Simulation summary

transition-state theory on ωB97M-V//r²SCAN+rVV10 predicts that methoxo(methyl)bis(methylcyclopentadienyl)hafnium adsorbed on amorphous SiO<sub>2</sub> functionalized with 4.1 Si-CH<sub>3</sub> groups per square nanometer (1.45 nm² supercell) (remark: not checked against measurements; one patch of a glass that a learned potential made; the slab may have a lower form) has an Arrhenius parameter E<sub>a</sub> of molecular desorption at 250 °C of 0.72 eV, a log10[k<sub>des</sub>,mol (s⁻¹)] at 150 °C of 9.7, a log10[k<sub>des</sub>,mol (s⁻¹)] at 250 °C of 11.4 and a log10[k<sub>des</sub>,mol (s⁻¹)] at 350 °C of 12.5. transition-state theory on r²SCAN+rVV10 gives (dimethylamino)trimethylsilane adsorbed on hydroxylated (0001) face of hexagonal La<sub>2</sub>O<sub>3</sub> at an areal OH density of 10.0 nm⁻² (1.20 nm² supercell) (remark: not checked against measurements; the slab has a lower form; the surface has many forms, and lower ones may exist) an Arrhenius parameter E<sub>a</sub> of molecular desorption at 250 °C of 0.68 eV, a lg(A/s⁻¹) for desorption of the undissociated molecule, T = 250 °C of 18.0, a log10[k<sub>des</sub>,mol (s⁻¹)] at 150 °C of 9.9, a log10[k<sub>des</sub>,mol (s⁻¹)] at 250 °C of 11.5 and a log10[k<sub>des</sub>,mol (s⁻¹)] at 350 °C of 12.5. transition-state theory on optB88-vdW//r²SCAN+rVV10 gives MoOF4 adsorbed on a full inhibitor layer of aniline (bound by aniline + OH* → C6H6N* + H2O; 4.5 per nm²), less one molecule per cell, on a-Al<sub>2</sub>O<sub>3</sub> with a surface OH coverage of 7.2 per nm² (1.11 nm² supercell) (remark: not checked against measurements; one patch of a glass that a learned potential made; the adsorbed precursor has a lower state, perhaps behind a barrier; the slab has a lower form; with estimated vibrations) an Arrhenius parameter E<sub>a</sub> of molecular desorption at 400 °C of 1.13 eV, a log10[k<sub>des</sub>,mol (s⁻¹)] at 250 °C of 7.1, a log10[k<sub>des</sub>,mol (s⁻¹)] at 400 °C of 9.6 and a log10[k<sub>des</sub>,mol (s⁻¹)] at 550 °C of 11.1. transition-state theory on HSE06-D3(BJ)//r²SCAN+rVV10 gives bis(ethylcyclopentadienyl)ruthenium adsorbed on a full inhibitor layer of bis(dimethylamino)dimethylsilane (bound by SiMe2(NMe2)2 + 2 H* → SiC4H13N* + C2H7N; 2.0 per nm²) on W native oxide, modeled as a-WO<sub>3</sub> with 4.1 OH/nm² (1.46 nm² supercell) (remark: not checked against measurements; one patch of a glass that a learned potential made; with estimated vibrations) an Arrhenius parameter E<sub>a</sub> of molecular desorption at 250 °C of 0.77 eV, a log10[k<sub>des</sub>,mol (s⁻¹)] at 150 °C of 9.1, a log10[k<sub>des</sub>,mol (s⁻¹)] at 250 °C of 10.9 and a log10[k<sub>des</sub>,mol (s⁻¹)] at 350 °C of 12.0. transition-state theory on rev-vdW-DF2//r²SCAN+rVV10 gives MoCl5 adsorbed on a full inhibitor layer of butanethiol (bound by BuSH → C4H9S* + H*; 0.8 per nm²) on bare amorphous HfO<sub>2</sub> substrate (1.19 nm² supercell) (remark: not checked against measurements; one patch of a glass that a learned potential made; with estimated vibrations) an Arrhenius parameter E<sub>a</sub> of molecular desorption at 400 °C of 2.15 eV, a log10[k<sub>des</sub>,mol (s⁻¹)] at 250 °C of -4.0, a log10[k<sub>des</sub>,mol (s⁻¹)] at 400 °C of 0.7 and a log10[k<sub>des</sub>,mol (s⁻¹)] at 550 °C of 3.6. transition-state theory on optB88-vdW//r²SCAN+rVV10 predicts that bis(ethylcyclopentadienyl)ruthenium adsorbed on a full inhibitor layer of dichlorodimethylsilane (bound by SiMe2Cl2 + H* → SiC2H6Cl* + HCl; 2.6 per nm²) on non-crystalline Si<sub>3</sub>N<sub>4</sub> with 4.3 surface NH<sub>2</sub> and 4.3 surface NH per square nanometer (1.16 nm² supercell) (remark: not checked against measurements; one patch of a glass that a learned potential made; the slab has a lower form; with estimated vibrations) has an Arrhenius parameter E<sub>a</sub> of molecular desorption at 250 °C of 0.98 eV, a log10[k<sub>des</sub>,mol (s⁻¹)] at 150 °C of 6.5, a log10[k<sub>des</sub>,mol (s⁻¹)] at 250 °C of 8.8 and a log10[k<sub>des</sub>,mol (s⁻¹)] at 350 °C of 10.3. transition-state theory on r²SCAN+rVV10 predicts that (cyclopentadienyl)tris(dimethylamido)hafnium adsorbed on a full inhibitor layer of aniline (bound by aniline → C6H6N* + ½ H2; 1.9 per nm²) on clean Ru(0001) surface (1.57 nm² supercell) (remark: not checked against measurements; with estimated vibrations) has an Arrhenius parameter E<sub>a</sub> of molecular desorption at 250 °C of 1.05 eV, a lg(A/s⁻¹) for desorption of the undissociated molecule, T = 250 °C of 19.1, a log10[k<sub>des</sub>,mol (s⁻¹)] at 150 °C of 6.6, a log10[k<sub>des</sub>,mol (s⁻¹)] at 250 °C of 9.0 and a log10[k<sub>des</sub>,mol (s⁻¹)] at 350 °C of 10.6. transition-state theory on optB88-vdW//r²SCAN+rVV10 predicts that CF3COOH adsorbed on bare TiN(100) (1.16 nm² cell) (remark: not checked against measurements) has an Arrhenius parameter E<sub>a</sub> of molecular desorption at 250 °C of 1.45 eV, a log10[k<sub>des</sub>,mol (s⁻¹)] at 150 °C of 1.0, a log10[k<sub>des</sub>,mol (s⁻¹)] at 250 °C of 4.3, a log10[k<sub>des</sub>,mol (s⁻¹)] at 350 °C of 6.6 and a log10[k<sub>des</sub>,mol (s⁻¹)] at 450 °C of 8.1. transition-state theory on HSE06-D3(BJ)//r²SCAN+rVV10 gives (dimethylamino)trimethylsilane adsorbed on hydroxylated m-ZrO<sub>2</sub>(-111) surface (4.5 bridging OH/nm²) (1.33 nm² supercell) (remark: not checked against measurements; includes a rearrangement of the surface) an Arrhenius parameter E<sub>a</sub> of molecular desorption at 250 °C of 1.19 eV, a log10[k<sub>des</sub>,mol (s⁻¹)] at 150 °C of 4.9, a log10[k<sub>des</sub>,mol (s⁻¹)] at 250 °C of 7.6, a log10[k<sub>des</sub>,mol (s⁻¹)] at 350 °C of 9.4 and a log10[k<sub>des</sub>,mol (s⁻¹)] at 450 °C of 10.7. transition-state theory on r²SCAN+rVV10 gives MoO2Cl2 adsorbed on a full inhibitor layer of butanethiol (bound by BuSH → C4H9S* + H*; 5.1 per nm²), less one molecule per cell, on bare (001) face of TiSi<sub>2</sub> in the C54 structure (Strukturbericht notation) (1.57 nm² supercell) (remark: not checked against measurements; the slab has a lower form; with estimated vibrations) an Arrhenius parameter E<sub>a</sub> of molecular desorption at 400 °C of 2.04 eV, a lg(A/s⁻¹) for desorption of the undissociated molecule, T = 400 °C of 17.9, a log10[k<sub>des</sub>,mol (s⁻¹)] at 250 °C of -1.8, a log10[k<sub>des</sub>,mol (s⁻¹)] at 400 °C of 2.6 and a log10[k<sub>des</sub>,mol (s⁻¹)] at 550 °C of 5.4. transition-state theory on optB88-vdW//r²SCAN+rVV10 predicts that trichloro(cyclopentadienyl)hafnium adsorbed on clean Pt(111) surface (1.07 nm² supercell) (remark: not checked against measurements; its electronic state is in doubt) has an Arrhenius parameter E<sub>a</sub> of molecular desorption at 250 °C of 1.42 eV, a log10[k<sub>des</sub>,mol (s⁻¹)] at 150 °C of 1.7, a log10[k<sub>des</sub>,mol (s⁻¹)] at 250 °C of 4.9, a log10[k<sub>des</sub>,mol (s⁻¹)] at 350 °C of 7.1 and a log10[k<sub>des</sub>,mol (s⁻¹)] at 450 °C of 8.7. transition-state theory on r²SCAN+rVV10 predicts that tricarbonyl(trimethylenemethane)ruthenium adsorbed on a full inhibitor layer of (dimethylamino)trimethylsilane (bound by SiMe3(NMe2) + H* → SiC3H9* + C2H7N; 3.4 per nm²), less one molecule per cell, on a-InGaZnO<sub>4</sub> with a surface OH coverage of 6.9 per nm² (1.16 nm² supercell) (remark: not checked against measurements; one patch of a glass that a learned potential made; the slab has a lower form; with estimated vibrations) has an Arrhenius parameter E<sub>a</sub> of molecular desorption at 250 °C of 0.49 eV, a lg(A/s⁻¹) for desorption of the undissociated molecule, T = 250 °C of 17.6, a log10[k<sub>des</sub>,mol (s⁻¹)] at 150 °C of 11.6 and a log10[k<sub>des</sub>,mol (s⁻¹)] at 250 °C of 12.8. transition-state theory on rev-vdW-DF2//r²SCAN+rVV10 predicts that (cyclopentadienyl)tris(dimethylamido)hafnium adsorbed on a-TiO<sub>2</sub> with a surface OH coverage of 4.1 per nm² (1.46 nm² supercell) (remark: not checked against measurements; one patch of a glass that a learned potential made; the adsorbed molecule has a nearly broken bond) has an Arrhenius parameter E<sub>a</sub> of molecular desorption at 250 °C of 1.28 eV, a log10[k<sub>des</sub>,mol (s⁻¹)] at 150 °C of 6.8, a log10[k<sub>des</sub>,mol (s⁻¹)] at 250 °C of 9.7, a log10[k<sub>des</sub>,mol (s⁻¹)] at 350 °C of 11.7 and a log10[k<sub>des</sub>,mol (s⁻¹)] at 450 °C of 13.1. transition-state theory on r²SCAN+rVV10 gives Mo(CO)6 adsorbed on clean Cu(111) surface (0.88 nm² supercell) an Arrhenius parameter E<sub>a</sub> of molecular desorption at 250 °C of 0.61 eV, a lg(A/s⁻¹) for desorption of the undissociated molecule, T = 250 °C of 17.1, a log10[k<sub>des</sub>,mol (s⁻¹)] at 150 °C of 9.8, a log10[k<sub>des</sub>,mol (s⁻¹)] at 250 °C of 11.2, a log10[k<sub>des</sub>,mol (s⁻¹)] at 350 °C of 12.2 and a log10[k<sub>des</sub>,mol (s⁻¹)] at 450 °C of 12.8. transition-state theory on r²SCAN+rVV10 gives MoCl5 adsorbed on a full inhibitor layer of diethyl sulfide (bound by Et2S → C2H5S* + C2H5*; 2.7 per nm²), less one molecule per cell, on bare W(110) (1.48 nm² cell) (remark: not checked against measurements; the inhibitors move aside, over an unknown barrier; with estimated vibrations) an Arrhenius parameter E<sub>a</sub> of molecular desorption at 400 °C of 5.89 eV, a lg(A/s⁻¹) for desorption of the undissociated molecule, T = 400 °C of 17.7, a log10[k<sub>des</sub>,mol (s⁻¹)] at 250 °C of -39.1, a log10[k<sub>des</sub>,mol (s⁻¹)] at 400 °C of -26.4 and a log10[k<sub>des</sub>,mol (s⁻¹)] at 550 °C of -18.4. transition-state theory on rev-vdW-DF2//r²SCAN+rVV10 predicts that TaCl5 adsorbed on a full inhibitor layer of butanethiol (bound by BuSH → C4H9S* + ½ H2; 5.9 per nm²), less one molecule per cell, on bare Mo(110) (1.54 nm² cell) (remark: not checked against measurements; its electronic state is in doubt; the adsorbed precursor is ionized, so this holds only at about one per cell; with estimated vibrations) has an Arrhenius parameter E<sub>a</sub> of molecular desorption at 400 °C of 0.49 eV, a log10[k<sub>des</sub>,mol (s⁻¹)] at 250 °C of 12.0 and a log10[k<sub>des</sub>,mol (s⁻¹)] at 400 °C of 13.0. transition-state theory on optB88-vdW//r²SCAN+rVV10 predicts that MoF6 adsorbed on Cu<sub>2</sub>O(100) with bridging OH at an areal density of 5.6/nm², standing in for copper's native oxide (1.43 nm² supercell) (remark: not checked against measurements; a structure isn't fully relaxed; an electron probably moves on adsorption; the adsorbed molecule is an ion) has an Arrhenius parameter E<sub>a</sub> of molecular desorption at 250 °C of 1.28 eV, a log10[k<sub>des</sub>,mol (s⁻¹)] at 150 °C of -0.4, a log10[k<sub>des</sub>,mol (s⁻¹)] at 250 °C of 2.6, a log10[k<sub>des</sub>,mol (s⁻¹)] at 350 °C of 4.5 and a log10[k<sub>des</sub>,mol (s⁻¹)] at 450 °C of 5.9. transition-state theory on rev-vdW-DF2//r²SCAN+rVV10 predicts that bis(2,4-dimethylpentadienyl)ruthenium adsorbed on bare cubic TaN(100), distorted (1.54 nm² cell) (remark: not checked against measurements; includes a rearrangement of the surface; its electronic state is in doubt; the adsorbed molecule has a nearly broken bond; the ideal slab's distortion is peculiar to this cell) has an Arrhenius parameter E<sub>a</sub> of molecular desorption at 250 °C of 3.65 eV, a log10[k<sub>des</sub>,mol (s⁻¹)] at 150 °C of -23.4, a log10[k<sub>des</sub>,mol (s⁻¹)] at 250 °C of -15.0, a log10[k<sub>des</sub>,mol (s⁻¹)] at 350 °C of -9.4 and a log10[k<sub>des</sub>,mol (s⁻¹)] at 450 °C of -5.4. transition-state theory on HSE06-D3(BJ)//r²SCAN+rVV10 predicts that aniline adsorbed on 4H-SiC(0001) slab with every top-layer silicon atom terminated by one OH group (0.98 nm² supercell) (remark: not checked against measurements; on the hexagonally stacked one of this polytype's two terraces) has an Arrhenius parameter E<sub>a</sub> of molecular desorption at 250 °C of 0.54 eV, a log10[k<sub>des</sub>,mol (s⁻¹)] at 150 °C of 10.6, a log10[k<sub>des</sub>,mol (s⁻¹)] at 250 °C of 11.9 and a log10[k<sub>des</sub>,mol (s⁻¹)] at 350 °C of 12.7.